Computed values

| Compound | Space group | Functional | Formation energy [eV per atom] |
|---|---|---|---|
| K$_{4}$HCl$_{2}$ | R-3m | r2SCAN+rVV10 | -1.36 |
| zinc aluminum zirconium nitride ZnAl$_{3}$ZrN$_{5}$ | R3m | r2SCAN+rVV10 | -1.44 |